With r²SCAN+SOC, we obtain for Cd_{Al} (next to 6 Al, 6 Cu and 2 Ni) in Al₅Cu₂NiIr₂ [#38] (1 in 20) a density of states within about 0.4 eV of the Fermi level of 0.260 states/eV per atom.